Simulation summary

At the DFT-r2SCAN level, MnP-type NiSi with Mn substituted on Ni sites at the (110) twin boundary (substituting for Ni 2.9 Å from the boundary plane, one solute atom per 0.68 nm²) (remark: not checked against measurements) shows a segregation energy from substitutional solution in the NiSi bulk (negative when the solute is bound) of -0.06 eV.